Simulation summary

GaN, v(Ga)–Zn(Ga), charge -1, spin 3/2, about C1 symmetry, nucleus: Ga with 4 N at 1.93 to 1.95 Å, 5.16 Å from the atom with the most spin | DD-PBE0 on HSE06 geometries (remark: the isotropic part lacks core polarization) | isotropic ⁶⁹Ga hyperfine coupling a -31.9 MHz | axial ⁶⁹Ga hyperfine coupling b (A∥ = a + 2b) 1.04 MHz